Within LDA, the platinum palladium silicide PtPdSi (F-43m, cubic) (+3% uniaxial deformation along [001]) is found to have a uniaxial stress (tension positive) of -0.835 GPa.
ordered W0.5Mo0.5O3 (P21, monoclinic) (+1.5% uniaxial deformation along [100]) was studied in r2SCAN, where its uniaxial stress (tension positive) equals 1.301 GPa.